Calculations on Zr_Si in zinc-blende Ge0.5Si0.5 (chemical potentials referenced to the elemental phases) with rev-vdW-DF2 with HSE06 band edges (remark: not checked against measurements) yield a defect formation energy with E_F halfway between the VBM and CBM of 1.76 eV and a lowest-formation-energy charge state at midgap of 0.00 e. Calculations on C_Zr in polar orthorhombic zirconium oxide (growth conditions chosen to minimise the dopant's formation energy, chemical potentials of -1.89 eV (C) and -8.99 eV (Zr) referenced to the elements) with r2SCAN with HSE06 band edges (remark: not checked against measurements) yield a defect formation energy with E_F halfway between the VBM and CBM of 1.99 eV. Calculations on Ru on Ga's site in zinc-blende GaAs (F-43m) (with the pure elements as reservoirs) with HSE (remark: a hybrid suits this metal reservoir poorly; not checked against measurements) yield a defect formation energy with E_F halfway between the VBM and CBM of 2.09 eV, a lowest-formation-energy charge state at midgap of 0.00 e, a defect formation energy at the valence band maximum (q = +1) of 1.50 eV and a defect formation energy at the valence band maximum (q = 0) of 2.09 eV. With HSE, we obtain for B_Al in zinc-blende aluminium phosphide (No. 216) (chemical potentials referenced to the elemental phases) (remark: not checked against measurements) a defect formation energy with E_F halfway between the VBM and CBM of 2.04 eV, a lowest-formation-energy charge state at midgap of 0.00 e and a defect formation energy at the valence band maximum (q = 0) of 2.04 eV.